DFT results

We ran HSE06-D3(BJ)//r2SCAN+rVV10 on the reaction Si-H* + SiMe3(NMe2) → Si-SiMe3* + HNMe2 (ligand exchange on a hydrogen-ended surface) on Si(111) saturated with one H on every outermost Si atom (periodic surface cell, 1.15 nm²) (remark: not checked against measurements) and found that its activation energy with respect to the adsorbed reactant is 1.37 eV, its relative energy of the transition state (zero = separated reactants) is 0.86 eV, its ΔE‡_rev (adsorbed products) is 1.33 eV and its energetic span δE, max(Ej − Ei) with state j after state i, desorption included is 1.37 eV.
When the reaction C2H5* → C2H4 + H* at a full inhibitor layer of iodoethane (bound by EtI → C2H5* + I*; 2.7 per nm²) on bare Cu(111) (1.48 nm² cell) is calculated with RPBE//r2SCAN+rVV10 (remark: r2SCAN+rVV10 missed its lab check on layers' densities and losses), the barrier height is 0.88 eV, the energy change of reaction, with the products still adsorbed is 0.43 eV, the reaction energy ΔE, products fully separated is -0.02 eV and the by-product desorption energy is -0.46 eV.